- orthorhombic PtMoGe (space group Pnma, no. 62): SCAN+rVV10 (remark: doubtful: it includes the strain energy of another functional's geometry) formation energy from the elements -0.30 eV per atom
- In3Au2Co2Sb3 (space group P3m1): PBEsol formation energy from the elements -0.09 eV per atom
- monoclinic Bi2Sb2Te3S3 (space group Pm, no. 6): r2SCAN+D3(BJ) formation energy from the elements -0.26 eV per atom
- orthorhombic PtPu (space group Cmcm, no. 63): LDA (remark: doubtful: it includes the strain energy of another functional's geometry) formation energy from the elements -0.72 eV per atom
- tetragonal TaScBa2O6 (space group P4/mmm, no. 123): r2SCAN formation energy from the elements -3.47 eV per atom
- orthorhombic PtGeS (space group Pca2_1, no. 29): r2SCAN formation energy from the elements -0.69 eV per atom
- Li2SiSe3 (space group Cc): LDA formation energy from the elements -0.89 eV per atom
- IrCuO4 (space group I41md): SCAN+rVV10 (remark: doubtful: it includes the strain energy of another functional's geometry) formation energy from the elements -0.80 eV per atom
- LaCrB4 (space group Cmmm): PBEsol formation energy from the elements -0.49 eV per atom
- rhombohedral Cd5S2SeTe2 (space group R-3m, no. 166): PET-MAD-S 1.6 (machine-learned potential) formation energy from the elements -0.56 eV per atom
- La3YAu4Sn4 (space group C2/m): r2SCAN formation energy from the elements -0.91 eV per atom
- PdSn3Bi3 (space group I4mm): SCAN (remark: doubtful: it includes the strain energy of another functional's geometry) formation energy from the elements 0.08 eV per atom